[Tersoff (force field)] GeSi11 (Pmm2), +3% uniaxial strain along [010]: volume = 20.5 Å³/atom
[PBEsol] WRu (P4/mmm): density of states within about 0.2 eV of the Fermi level = 0.943 states/eV per atom, mean Fermi velocity = 6.247 10⁵ m/s
[PBE] Hf2SiNb2N5 (Immm): volume = 10.7 Å³/atom
[optB88-vdW] tetragonal PtS: calculated band gap = 0.15 eV; vs experiment: band gap 0.64 eV (tetragonal, B17, polycrystal, thermal gap, p-type)
[PBEsol+D3] Ga3AlN4 (P3m1): mean electron effective mass = 0.20 m_e
[LDA] Ni3Cu (Cmmm): density of states within about 0.2 eV of the Fermi level = 1.432 states/eV per atom, mean Fermi velocity = 2.145 10⁵ m/s, spin polarisation near the Fermi level = -56.14 %, largest spin moment on one atom = 0.443 μB
[PBEsol] Ba2HfZrO6 (P4/mmm), under uniaxial strain of +2.25% in the [001] direction: volume = 14.7 Å³/atom
[PBEsol] calcite-type ScBO3, applied [0001]–[1-100] shear of +1.2%: mean distance to the nearest neighbour = 1.530 Å, shortest distance from O to its first shell of neighbours = 1.384 Å, longest distance from O to its first shell of neighbours = 1.384 Å